Computed values

formula & symmetry & case & theory & remark & magnetic moment [μB per atom] \\
\hline
VNiO$_4$ & P2/c & in the unit cell of FeVO$_4$ & DFT (r2SCAN) & - & 0.17 \\
UNi2P2 & P4/nmm & - & DFT (r2SCAN) & - & 0.49 \\
FePdS2 & P-6m2 & -1% uniaxial strain along [0001] & OFR2 & - & 0.26 \\
MnPd2 & Cmcm & - & DFT (r2SCAN) & not the ground state & 1.57 \\
Pt$_4$FeMn$_3$ & P4/mmm & - & HISS & not the ground state & 2.29 \\
WNi7 & Fm-3m & - & AM05 & - & 0.00 \\
Ni$_2$SrO$_6$ & P$\bar{3}$1m & - & DFT (PBEsol) & - & 0.22 \\
ordered Hf$_{1.5}$Ti$_{0.5}$Cu$_3$ & Amm2 & in the unit cell of Hf$_3$TiPt$_6$ & DFT (r2SCAN) & - & 0.20 \\